Simulation summary

PBEsol predicts that MoFePtNi (I-4m2) has a formation energy of -0.2 eV per atom.
N12 gives Ta2Co3Ni3Al4 (#139) a formation energy of -0.5 eV per atom.
revTPSS gives La2AuSb4 (#115) a formation energy of -0.9 eV per atom.
SOGGA gives Sn5S6 (#12) (remark: doubtful: it includes the strain energy of another functional's geometry) a formation energy of -0.4 eV per atom.
PBEsol gives stannous sulfide (SnS) (#129) a formation energy of -0.5 eV per atom. Experimentally, SnS (Pnma) has a formation enthalpy of -100 kJ/mol (298 K).
vdW-DF-cx predicts that MoReS3Te (#31) (remark: doubtful: it includes the strain energy of another functional's geometry) has a formation energy of -0.6 eV per atom.
LDA gives NbSn2Se5S (Cm) (remark: doubtful: it includes the strain energy of another functional's geometry) a formation energy of -0.5 eV per atom.
PBEsol predicts that CdIn2SiAs4 (#121) has a formation energy of -0.1 eV per atom.
HSE06 predicts that CaCu4Sb2 (#136) (remark: doubtful: it includes the strain energy of another functional's geometry) has a formation energy of -0.3 eV per atom.
BEEF-vdW gives InSbTe2 (#11) a formation energy of -0.2 eV per atom.
PET-OMat-S (machine-learned potential) predicts that BaRhPtIn2 (#129) has a formation energy of -0.6 eV per atom.
MACE-MPA-0 (machine-learned potential) predicts that Fe4CoSi (P4/mmm) has a formation energy of -0.2 eV per atom.